Simulation summary

formula  space group  case  functional  remark  result  measured
Ba2TaO4  I4/mmm  -  DFT (r2SCAN)  -  DOS near EF (about ±0.2 eV) 0.304 states/eV per atom  -
silver(I) arsenate  R3c  -  DFT (r2SCAN)  doubtful: two programs disagree under PBEsol  formation energy from the elements -0.8 eV atom⁻¹  Ag3AsO4 (P-43n): formation enthalpy = -634.29 kJ/mol (298.15 K)
GaAlS3  R32  neutral Al vacancy, 70-atom cell  DFT (r2SCAN)  -  theoretical largest spacing between adjacent energy levels near the Fermi level 1.532 eV; theoretical occupied-unoccupied gap 0.000 eV  -
Nb3Si2  P4/mbm  -  mBEEF  -  DOS near EF (about ±0.2 eV) 0.592 states/eV per atom  -